Task: estimate the HSE06 result for the Ag2O3 (110) surface (space group Fdd2) (16.2 Å film).
Answer: ionization potential (IP) 7.03 eV

Q: What does PBEsol give for a substitutional Sb impurity at the Bi site (Sb_Bi) in BaPd4BiP2 (space group P4/mmm) (1 in 4)?
A: The electronic density of states near the Fermi level (within about 0.4 eV) is 0.634 states/eV per atom.